Simulation summary

compound & space group & case & theory & remark & E_f [eV] \\
\hline
Mg3CdZn2O6 & C222 & neutral Mg interstitial, 24-atom cell, from the pure elements & hybrid DFT (HSE06) & doubtful: it includes the strain energy of another functional's geometry & 2.89 \\
Hf6Ta2C5N3 & Pm, no. 6 & neutral V_Hf center (site 6 of 6), 32-atom supercell, elemental reference states & SOGGA & doubtful: it includes the strain energy of another functional's geometry & 7.10 \\
Sn3Ge7Si6 & R3m, no. 160 & neutral V_Si center (site 1 of 6), 48-atom supercell, elemental reference states & DFT (r2SCAN) & doubtful & 2.94 \\
Mo2CrMn3 & R-3m, no. 166 & neutral Mo_Mn center, 24-atom supercell, elemental reference states & DFT-PBEsol & - & 1.08 \\
Sr2MgAu3Ga4 & P-4m2, no. 115 & neutral V_Au center (5-fold site), 30-atom supercell, elemental reference states & hybrid DFT (HSE06) & doubtful: it includes the strain energy of another functional's geometry & 1.38 \\
TiV3In2C2 & P3m1, no. 156 & neutral v_V center (site 1 of 3), 32-atom supercell, elemental reference states & hybrid DFT (HSE06) & doubtful: it includes the strain energy of another functional's geometry & 3.13 \\
YC2 & C2/m, no. 12 & neutral V_C center (next to 2 C), 24-atom simulation cell, Y-rich chemical potentials & hybrid DFT (HSE06) & doubtful: it includes the strain energy of another functional's geometry & 0.98 \\
Sc4CoZnGa2 & R-3m & neutral Co-on-Zn antisite, 32-atom cell, from the pure elements & DFT-PBEsol & - & 0.38 \\
SrInBi2 & P4/mmm, no. 123 & neutral V_In center, 32-atom supercell, elemental reference states & DFT (LDA) & doubtful: it includes the strain energy of another functional's geometry & 0.54 \\
Tl2PdBr4 & P4/mmm, no. 123 & neutral V_Br center, 28-atom supercell, elemental reference states & MACE-MPA-0 (machine-learned potential) & - & 1.89 \\
Zr2TiTe6 & - & neutral V_Te center (next to 2 Ti and 1 Zr) in a sheet, 27-atom supercell, elemental reference states & DFT (r2SCAN) & - & 2.03 \\
Y2PdAuAl4 & Amm2, no. 38 & neutral V_Y center (next to 10 Al, 2 Au, 3 Pd and 2 Y), 32-atom supercell, elemental reference states & AM05 & doubtful: it includes the strain energy of another functional's geometry & 3.42 \\
weberite Na2NiFeF7 & - & neutral V_Fe center, 44-atom supercell, elemental reference states & DFT (r2SCAN) & not the ground state; doubtful: it includes the strain energy of another functional's geometry & 9.20 \\
CsLaCdTe3 & Cmcm, no. 63 & neutral V_Te center (4-fold site), 36-atom supercell, elemental reference states & WC & doubtful: it includes the strain energy of another functional's geometry & 2.70 \\
YPt9Ga2 & P4/mmm & neutral Ga vacancy, 24-atom cell, from the pure elements & DFT (r2SCAN) & - & 2.63 \\
La2ZnGe & Fm-3m, no. 225 & neutral V_La center, 32-atom supercell, elemental reference states & DFT-PBEsol & - & 1.83 \\
In4Al2N5As & Cm, no. 8 & neutral V_N center (next to 4 In), 36-atom supercell, elemental reference states & PET-OMat-S (machine-learned potential) & - & 1.06 \\
HfGe3O8 & P2/m, no. 10 & neutral V_O center (site 4 of 4), 48-atom supercell, elemental reference states & r²SCAN+rVV10 & doubtful: it includes the strain energy of another functional's geometry & 5.96 \\
TlMnVCl6 & P312, no. 149 & neutral v_Cl center, 27-atom supercell, elemental reference states & DFT-PBEsol & - & 2.24 \\
CaAg2Ga2 & P4/nmm & neutral N interstitial, 30-atom cell, from the pure elements & SOGGA & doubtful: it includes the strain energy of another functional's geometry & 0.33 \\
CuCoCr4S8 & F-43m, no. 216 & neutral V_Cr center, 28-atom supercell, elemental reference states & DFT-PBEsol & doubtful & 3.15 \\
ScPtPd2 & P4/mmm, no. 123 & neutral V_Pt center, 32-atom supercell, elemental reference states & SevenNet-0 (machine-learned potential) & - & 1.87 \\
MgSn2ZnO4 & Pm, no. 6 & neutral V_Zn center, 32-atom supercell, elemental reference states & r²SCAN+rVV10 & - & 2.24 \\
Cs4HCl2Br & P2/m, no. 10 & neutral V_Cs center (next to 2 Br, 3 Cl and 1 H), 32-atom supercell, elemental reference states & hybrid DFT (HSE06) & doubtful: it includes the strain energy of another functional's geometry & 3.60 \\
Sc3SiC & Pm-3m, no. 221 & neutral V_C center, 35-atom supercell, elemental reference states & DFT-PBEsol & - & 2.38 \\
PtSnTa2Se8 & P3m1, no. 156 & neutral V_Se center (site 7 of 8), 36-atom supercell, elemental reference states & HSE06+D3(BJ) & doubtful: it includes the strain energy of another functional's geometry & 2.90 \\
Zr2SnPtSe8 & P3m1, no. 156 & neutral Pt_Zr center (site 1 of 2), 36-atom supercell, elemental reference states & PET-OMat-S (machine-learned potential) & doubtful: it includes the strain energy of another functional's geometry & 3.64 \\
TaNbW6 & P4/mmm, no. 123 & neutral V_Ta center, 32-atom supercell, elemental reference states & DFT (r2SCAN) & - & 4.65 \\
Sr4PtPd5P6 & Immm, no. 71 & neutral V_Pd center (site 3 of 3), 32-atom supercell, elemental reference states & PET-MAD-S 1.6 (machine-learned potential) & - & 1.04 \\
Ca4ZnAl & P4/mmm, no. 123 & neutral Al_Zn center, 24-atom supercell, elemental reference states & mBEEF & doubtful: it includes the strain energy of another functional's geometry & 0.14 \\
Ca2AuCuP2 & P-6m2 & neutral P vacancy (next to 3 Cu), 24-atom cell, from the pure elements & rev-vdW-DF2 & doubtful: it includes the strain energy of another functional's geometry & 3.66 \\
Zr3Ti4NiSi8 & Pm, no. 6 & neutral V_Zr center (site 2 of 3), 32-atom supercell, elemental reference states & hybrid DFT (HSE06) & doubtful: it includes the strain energy of another functional's geometry & 3.77 \\